| crystal | space group | theory | formation enthalpy [eV per atom] |
|---|---|---|---|
| Ni5VO8 | F-43m | r2SCAN+U | -1.5 |
| hexagonal intermetallic Cs2HgSn | P63/mmc | r²SCAN | -0.2 |
| Bi2TeO6 | Cmce | r²SCAN | -1.3 |
| monoclinic Li2Mn2Hg13O3 (lithium manganese mercury oxide) | P2/m | r²SCAN | -0.7 |